Computed values

Q: What does rVV10 give for BiSb3P4S4 (P1, triclinic)?
A: The lowest zone-centre optic mode frequency (negative when imaginary) is 34.81 cm-1.